First-principles data

* gas-phase dissociation HfCl2(OMe)2⁻ → HfCl(OMe)2 + Cl⁻: ωB97M-V//ωB97X-D3(BJ) (remark: not checked against measurements) ΔE of dissociation at 0 K 1.90 eV
* low-density a-InGaZnO4 (ρ = 4.75 g/cm³), Zn atom (bonded to 4 O; 3.53 Å from the defect) at an O vacancy holding two H (charge +2; as one H on metal and a hydroxyl; the missing O was bonded to 1 In, 1 Ga and 1 Zn; nearest metals Ga at 1.8 Å, In at 2.1 Å, Zn at 2.6 Å, Ga at 3.1 Å and Zn at 3.8 Å): r2SCAN (remark: such values missed their lab check; a learned potential made the glass) ⁶⁷Zn quadrupole coupling C_Q (eQV_zz/h) 27.6 MHz, quadrupolar asymmetry 0.34
* amorphous SiO2 film surface with an areal OH density of 4.1/nm², reaction O-H* + Ru(tmm)(CO)3 → O-Ru(CO)3(tmm·H)* (Ru(tmm)(CO)3 = tricarbonyl(trimethylenemethane)ruthenium) at a full inhibitor layer of CF3COOH (bound by CF3COOH + OH* → C2O2F3* + H2O; 3.4 per nm²), lateral cell area 1.45 nm², under 10 Pa of gas: transition-state theory on ωB97M-V//r2SCAN+rVV10 (remark: not checked against measurements; a higher saddle may lie on the way; from a constrained structure, not a true saddle; one patch of a glass that a learned potential made; the slab has a lower form; with estimated vibrations) base-10 logarithm of the unimolecular rate constant from the adsorbed state in s⁻¹ at 250 °C -3.6
* a shorted capacitor of polar (Pca21) Hf0.5Zr0.5O2 (001) between Mo(110) electrodes, 8 cation planes thick, ordered alloy, bcc Mo strained to fit the film, abrupt single-domain model, polarization counted from cubic fluorite, polarized from bottom to top, with one O vacancy between cation planes 6 and 7 from the bottom, on a site that is fourfold in the bulk, one per 79 Å², neutral cell: LDA on r2SCAN+rVV10 geometries (remark: not checked against measurements) formation energy of a vacancy with respect to O2 at 0 K, without correction 6.26 eV
* t-HfO2 (101) slab in vacuum (P42/nmc, 5 cation layers), hkl in the 3.6 × 3.6 × 5.2 Å cell setting, 1 H2O/45 Å² adsorbed on each face: r2SCAN on r2SCAN+rVV10 geometries (remark: not checked against measurements) relative energy (references: bulk monoclinic P21/c and free H2O, 0 K) 337.1 meV per cation, bulk energy difference ΔE, parent phase minus monoclinic (P21/c) phase 147.5 meV per cation
* m-Hf0.5Zr0.5O2 (010) slab in vacuum (P21/c, 6 cation layers), ordered in alternate Hf and Zr planes, both in-plane lattice constants strained by -1.5%, zero adsorbate coverage: one-shot HSE06 on r2SCAN+rVV10 orbitals and geometries (remark: this method missed its lab check; the k-mesh can miss a band edge) ionization energy from the bulk VBM at the surface with the higher vacuum level 9.08 eV, bulk-referenced ionization potential on the side with the lower vacuum level 9.05 eV
* reaction Ir(C2H4)(Cp)* → Ir(Cp)* + C2H4* on Ir(111): harmonic transition-state theory on r2SCAN+rVV10//rev-vdW-DF2 (remark: the same calculation in rev-vdW-DF2 missed its lab check on barriers; the barrier may be far too high, as the path may not begin at the reactant's lowest pose) log10 of the rate constant of the forward reaction in s⁻¹ at 200 °C 2.6, log10 of the rate constant of the forward reaction in s⁻¹ at 300 °C 4.6, log10 of the rate constant of the forward reaction in s⁻¹ at 400 °C 6.0, log10 of the reverse rate constant in s⁻¹ at 300 °C, per site at unit coverages 1.2
* OH- and NH-terminated β-Si3N4(0001) (6.0 OH/nm², 6.0 NH/nm²), (cyclopentadienyl)trimethoxohafnium adsorbed, slab cell with a surface area of 1.50 nm²: r2SCAN+rVV10 (remark: the slab has a lower form) adsorption-induced change in cell dipole moment, positive with the positive end outward 0.42 e Å, zero-point vibrational energy correction to E_ads 0.05 eV, harmonic adsorption entropy at 250 °C and 1 bar -266 J/(mol K)